First-principles data

Formula & Space group & System & Functional & Result \\
\hline
Ga3Al2As3Sb2 & Cm & (010) surface plane, 4.1 Å thick film & HISS+SOC & calculated energy gap 2.32 eV \\
RhCo3Pt & - & slab model of the (11-20) surface, ≈8 Å thick, Rh → Ir substitution at the outermost Rh sites & BEEF-vdW & E_vac − EF 4.96 eV \\
Ag7In6 & R-3m & (10-11) surface, 9.6 Å film & r²SCAN & E_vac − EF 4.24 eV \\
Ge3Si & P2_1/m & - & r²SCAN & calculated minimum direct band gap 0.446 eV \\